Computed values

tetragonal As2Pd2Sr (I4/mmm); r2SCAN; absorption cross section per unit volume of a small sphere in water from 400 to 700 nm 28 μm²/μm³; absorption cross section per unit volume of a small sphere in water from 700 to 1350 nm 6.5 μm²/μm³
Rb3Li2PuF9 (P-3m1); r2SCAN; Pu magnetic moment 3.49 μB
triclinic C14H20N2O3S (P-1); r²SCAN+rVV10 shifted to the HSE06 gap; principal refractive index at 589 nm (32° from a) 1.59; refractive index (589 nm, 44° from c) 1.71; real part of the refractive index at 589 nm with the electric field 21° off the b axis 1.82
monoclinic GaMg2Pt2 (C2/c); r2SCAN; EFG Vzz (Mg) 1.41 ×10²¹ V/m²; electric field gradient asymmetry η at the magnesium nucleus 0.79; absolute value of the nuclear quadrupole coupling constant of magnesium 6.76 MHz; highest NQR transition frequency for Mg 1.85 MHz; EFG Vzz (Ga) -10.5 ×10²¹ V/m²; electric field gradient asymmetry η at the gallium nucleus 0.28
La2CoRu3 (R-3m); r2SCAN; formation energy -0.10 eV/atom
C8H4O6U (C2/c); r²SCAN+rVV10 shifted to the HSE06 gap; principal refractive index at 589 nm (20° from a) 1.65; refractive index along the b axis at 589 nm 2.00; refractive index (589 nm, 17° from c) 2.02
monoclinic CuPtSe3 (C2/m); r2SCAN; atomic volume 20.3 A^3/atom
orthorhombic O3PbZr (Imma); r2SCAN; G-modulus 76.0 GPa; E-modulus 197 GPa; lateral contraction ratio ν 0.30; ρ 8.13 g/cm3; bulk modulus under hydrostatic loading 162 GPa; universal anisotropy factor AU 0.09; vs experimental value: O3PbZr (Pbam): density = 8.3 g/cm³; O3PbZr (orthorhombic perovskite, Pbam): bulk modulus = 154 GPa
orthorhombic NiO9P2TiZn (Pnma); r²SCAN+U; mean atoms-in-molecules (AIM) basin volume for Zn 11.5 Å^3; mean atoms-in-molecules (AIM) basin volume for Ni 8.7 Å^3; mean atoms-in-molecules (AIM) basin volume for Ti 7.0 Å^3; mean atoms-in-molecules (AIM) basin volume for P 2.8 Å^3; mean atoms-in-molecules (AIM) basin volume for O 14.5 Å^3
tetragonal As2Mg4O (I4/mmm); r2SCAN; formation energy -1.33 eV/atom
hexagonal Al3Ca3Ge2Ni (P-62m); r2SCAN; absorption cross section per unit volume of a small sphere in water from 400 to 700 nm 15 μm²/μm³; absorption cross section per unit volume of a small sphere in water from 700 to 1350 nm 4.7 μm²/μm³
rhombohedral Mn4RbS8 (R-3m); r2SCAN; magnetic moment per atom 0.40 μB per atom